Ru-Co-Cu compound RuCo2Cu (space group Cm) by GGA-PBE -> magnetization M 0.94 μB/atom
KAlZr2O6 (potassium aluminum zirconium oxide) (space group P4/mmm) by MACE-MPA-0 (machine-learned potential) -> average volume per atom 14.4 A^3/atom
C3Pt2Si3Sn2 (space group P3m1), -1.2% isotropic strain within the (11-20) plane by optB88-vdW -> D(E) averaged from about 0.2 eV below to about 0.2 eV above EF 0.264 states/eV per atom
MgCdS2 (space group P3m1) by mBJ -> calculated Eg 3.52 eV
Sc4YInN6 (scandium yttrium indium nitride) (space group Pm) by PW91 (remark: doubtful: it includes the strain energy of another functional's geometry) -> E_form -1.51 eV/atom
NaCl (sodium chloride) (space group P63/mmc), input structure: wurtzite (B4) by PET-OMat-S+D3(BJ) (machine-learned potential) -> total energy with respect to the NaCl-type structure 76.40 meV per atom
NaCuS (sodium copper sulfide) (space group P4/nmm), cell parameters taken from NaCuSe by GGA-PBEsol -> single-crystal elastic constant C44 23.10 GPa, Poisson's ratio (Voigt–Reuss–Hill average) 0.186, longitudinal wave speed cL in a polycrystal 3.409 km s⁻¹, polycrystalline shear wave velocity 2.118 km s⁻¹, Debye characteristic temperature from elastic data 263.2 K
Ag2AuI3 (space group P-3m1) by PW91 (remark: doubtful) -> D(E) averaged from about 0.2 eV below to about 0.2 eV above EF 0.210 states/eV per atom
Hf2Ta3CrC6 (hafnium tantalum chromium carbide) (space group Cm) by optB88-vdW (remark: doubtful: it includes the strain energy of another functional's geometry) -> E_form -0.71 eV/atom
Mg2CuZnO4 (magnesium copper zinc oxide) (space group R3m) by HSE03 -> magnetization M 0.12 μB/atom
AsIn2N (space group R3m), +2% strain applied along the [0001] axis by r²SCAN -> average volume per atom 21.7 A^3/atom
B4N3P (space group Amm2) by r2SCAN+rVV10 (remark: doubtful) -> electron band mass 0.72 m_0